Computed values

When the (11-20) CdMgAsCl surface in P3m1 (6.6 Å thick film) is calculated with GGA-PBEsol, the ionization potential (IP) is 5.07 eV.
When a two-dimensional crystal of ordered In0.5Ga0.5Se0.75S0.25 is calculated with PBEsol+D3 (remark: doubtful), the ionization potential (IP) is 6.02 eV.